DFT results

| Formula | Symmetry | Case | Method | Remark | ¹⁴N isotropic hyperfine coupling constant [MHz] | Dipolar hyperfine coupling T of ¹⁴N (A∥ = A_iso + 2T) [MHz] |
|---|---|---|---|---|---|---|
| wurtzite GaN | - | indium–boron defect pair (In(Ga)–B(Ga)), charge +1, spin 1/2, about C1 symmetry, nucleus: N with 4 Ga at 1.95 Å, 2.98 Å from the atom with the most spin | r2SCAN on HSE06 geometries | in a test radical the isotropic part was over 25% off the all-electron value | 5.10 | 2.86 |
| wurtzite AlN | P63mc | zirconium–carbon defect pair (Zr(Al)–C(N)), charge -1, spin 1/2, about Cs symmetry, nucleus: N with 3 Al at 1.84 to 1.88 Å and 1 Zr at 2.09 Å, 2.09 Å from the atom with the most spin, mean of 2 alike | HSE06 hybrid DFT | rough, as it's sensitive to the k-mesh | 1.57 | 1.30 |